First-principles data

LiBaF3 in Pm-3m; LDA; volume per atom: 12 Å3/atom